DFT results

- WCr8 intermetallic [I4/mmm, no. 139]: DFT (r2SCAN) (remark: metallic, and in good metals electrons carry most of the heat) ratio of bulk modulus to shear modulus 1.02, compressional wave velocity 5.85 km/s, speed of sound (transverse waves) 3.82 km/s, average sound velocity 4.19 km/s, θD 527 K, κph,min 1.3 W/m·K
- Ti3Ru2 intermetallic [P4/mmm, no. 123]: DFT (r2SCAN) (remark: metallic, and in good metals electrons carry most of the heat) ratio of bulk modulus to shear modulus 1.95, compressional wave velocity 6.46 km/s, speed of sound (transverse waves) 3.57 km/s, average sound velocity 3.97 km/s, θD 480 K, κph,min 1.2 W/m·K
- TaRhAu2 [Pmma]: DFT (r2SCAN) (remark: metallic, and in good metals electrons carry most of the heat) ratio of bulk modulus to shear modulus 4.06, compressional wave velocity 3.79 km/s, speed of sound (transverse waves) 1.63 km/s, average sound velocity 1.84 km/s, θD 215 K, κph,min 0.60 W/m·K
- Sc3PdCu2In3 intermetallic [P-62m, no. 189]: DFT (r2SCAN) (remark: metallic, and in good metals electrons carry most of the heat) ratio of bulk modulus to shear modulus 2.28, compressional wave velocity 4.69 km/s, speed of sound (transverse waves) 2.47 km/s, average sound velocity 2.76 km/s, θD 309 K, κph,min 0.76 W/m·K